Calculated properties

We ran LAK on the Nb-Mo-Pt compound NbMo2Pt (P4/mmm) and found that its volume per atom is 16.6 A^3/atom.
When the barium copper silver nitride Ba2CuAgN (P4/mmm) is calculated with SevenNet-0 (machine-learned potential), the second-order elastic constant C44 is 14.66 GPa, the Poisson's ratio (Voigt–Reuss–Hill average) is 0.322, the longitudinal acoustic velocity (polycrystalline average) is 3.412 km/s, the polycrystalline transverse sound velocity is 1.747 km/s and the Debye temperature from elastic constants is 196.5 K.